## ClCs5F4 (C2/m), neutral interstitial H atom (H_i), 30-atom cell, from the pure elements
TM results
remark: doubtful: it includes the strain energy of another functional's geometry
formation energy E_f: 3.4 eV

## LaPtAs (P63/mmc), Pb substituting for As, 1 in 12
OFR2 results
remark: doubtful: it includes the strain energy of another functional's geometry
substitution energy E_sub: 1.9 eV

## (110)-oriented AlAu4Y5 surface (P4/mmm), 5.0 Å film
DFT-LDA results
workfunction: 3.0 eV

## (11-20)-oriented BaInRh2 surface (R-3m), 9.2 Å film
r2SCAN+SOC results
workfunction: 3.3 eV

## δ-Al3Pd2 (P-3m1), substitutional Cu on the Pd site (Cu_Pd), 1 in 18
HSE06 hybrid DFT results
density of states within about 0.4 eV of the Fermi energy: 0.202 states/eV per atom

## SrMgZnGe2 (I-4m2)
SG4 results
remark: doubtful: it includes the strain energy of another functional's geometry
formation enthalpy: -0.4 eV per atom

## Co4Ni5Rh2 (P1)
DFT (PBEsol) results
average distance d_avg from Co to the 12 nearest atoms: 2.500 Å

## AlC2Ta2Zr (P63/mmc)
DFT (PBEsol) results
density of states within about 0.4 eV of the Fermi energy: 0.284 states/eV per atom

## Au2InPd (P4/mmm), neutral In vacancy (V_In), 32-atom cell
DFT-LDA results
density of states within about 0.4 eV of the Fermi energy: 0.365 states/eV per atom

## TiIr2 (Cmmm)
TM results
density of states within about 0.2 eV of the Fermi energy: 0.580 states/eV per atom

## Rb3Mn2Br7 (I4/mmm), neutral Br vacancy (site 1 of 3), 24-atom cell
r2SCAN+rVV10 results
remark: not the ground state; doubtful: the moment doesn't fit the electron count, so bands are partly filled on this k-mesh
total magnetic moment per cell: 19.22 Bohr magnetons
maximum spin magnetic moment on a single atom: 4.457 Bohr magnetons

## Hf2FePtSb2 (I-42d)
r2SCAN meta-GGA results
elastic stiffness c13: 98.24 GPa
elastic stiffness c33: 260.6 GPa
elastic stiffness c44: 75.50 GPa
ν_VRH: 0.287
longitudinal sound velocity vl (polycrystalline): 4.623 km s⁻¹
polycrystalline transverse sound velocity: 2.527 km s⁻¹

## Cu2HgSnTe4 (I-42m), substitutional Na on the Sn site (Na_Sn), 1 in 4
DFT (PBEsol) results
calculated HOMO-LUMO gap: 0.000 eV

## AsCuGa3PTe2 (I212121)
DFT (PBEsol) results
cell volume per atom: 24 Å³ per atom

## (100)-oriented GaI4Na3 surface (I4/mmm), 12.8 Å film
HSE06 hybrid DFT results
calculated minimum direct band gap: 3.271 eV

## Ge9SiSn2 (P3m1), substitutional Ga on the Ge site (Ga_Ge) (site 7 of 9), 1 in 36
DFT (PBEsol) results
remark: doubtful
substitution energy E_sub: 0.0 eV